First-principles data

Formula  Symmetry  System  Theory  Remark  Result  measured
C15 TaV<sub>2</sub>  Fd-3m, No. 227  neutral vanadium vacancy defect, 24-atom simulation cell  r2SCAN meta-GGA  -  average outward relaxation of the first-neighbor shell around the defect -0.141 Å; greatest distance moved by any host atom 0.163 Å  -
B20 CoSi  -  (001) slab, 8.9 Å thick layer  DFT (PBE)  -  average nearest-neighbor distance ⟨d<sub>NN</sub>⟩ 2.317 Å; slab thickness between the outermost nuclei 7.380 Å; shortest interatomic distance 2.294 Å  -
Ca<sub>2</sub>CuO<sub>2</sub>Br<sub>2</sub>  -  two-dimensional (2D) nanosheet  DFT (PBEsol)  doubtful  mean density of states in a window of roughly ±0.4 eV centred on E<sub>F</sub> 0.114 states/eV per atom  -
HfTaC2  R-3m  Cl substituting for C, 1 in 14  DFT (PBEsol)  doubtful: it includes the strain energy of another functional's geometry  substitutional energy 1.99 eV  -
HfTi<sub>4</sub>N<sub>5</sub>  I4/m, No. 87  (001) slab, 8.7 Å thick layer  DFT (PBEsol)  -  work function 2.65 eV  -
CuNi2I6  C2/m  sheet, 2 layers  r2SCAN+rVV10  not the ground state  magnetization M 0.46 Bohr magnetons per atom  -
InGaP<sub>2</sub>  R-3m, No. 166  neutral Ga-on-P antisite defect, 28-atom cell, μ<sub>i</sub> = μ<sub>i</sub>(pure element)  r2SCAN+D3(BJ)  -  defect formation energy 0.03 eV  -
ZrSi<sub>2</sub>  Fddd, No. 70  -  r2SCAN meta-GGA  -  E<sub>f</sub> -0.53 eV per atom  ZrSi2 (Cmcm): formation enthalpy -162 kJ/mol
WSeTe  P3m1, No. 156  Nb substituting for W (site 1 of 4), on 1 of 12 sublattice sites  PET-OMat-S+D3(BJ) (machine-learned potential)  -  substitutional energy -1.32 eV  -
Ga<sub>3</sub>Al<sub>5</sub>As<sub>4</sub>Sb<sub>4</sub>  P3m1, No. 156  -  PBEsol+D3(BJ)  doubtful: it includes the strain energy of another functional's geometry  E<sub>f</sub> -0.11 eV per atom  -
WMoN2  Pmm2  (110) surface, 7.0 Å film  DFT (PBEsol)  -  mean density of states in a window of roughly ±0.2 eV centred on E<sub>F</sub> 0.598 states/eV per atom  -
BaSrHfTiO<sub>6</sub>  F-43m, No. 216  -  DFT (PBEsol)  doubtful: the cell and its end members may not have kept one structure  mixing enthalpy with respect to R3m BaSrTi<sub>2</sub>O<sub>6</sub> and R3m BaSrHf<sub>2</sub>O<sub>6</sub> 2.324 meV/atom  -
Hf2ZrCN2  P3m1  neutral N interstitial, 24-atom cell  DFT (PBE)  -  mean density of states in a window of roughly ±0.4 eV centred on E<sub>F</sub> 0.223 states/eV per atom  -
Nb  Im-3m  (110) surface, 4.7 Å film  DFT-LDA  doubtful: it includes the strain energy of another functional's geometry  surface formation energy 2.41 J m⁻²  Nb (Im-3m): mean surface energy 2.1 J/m² (high temperature, printed temperature unit doubtful)
Mg<sub>3</sub>Bi  Pm-3m, No. 221  Cd substituting for Bi, 25% Cd-doped  DFT (PBEsol)  -  unit cell dimension a 4.523 Å; avg. dopant–NN distance (12 neighbors) 3.115 Å; atomic volume change ΔΩ/Ω<sub>0</sub> -2.581 %  -
Hf<sub>4</sub>SnGeSi<sub>2</sub>O<sub>16</sub>  P-4m2, No. 115  neutral native O interstitial, 24-atom simulation cell  PBE0@PBE  -  calculated maximum gap around the Fermi energy 5.343 eV; calculated E<sub>LUMO</sub> − E<sub>HOMO</sub> 5.343 eV  -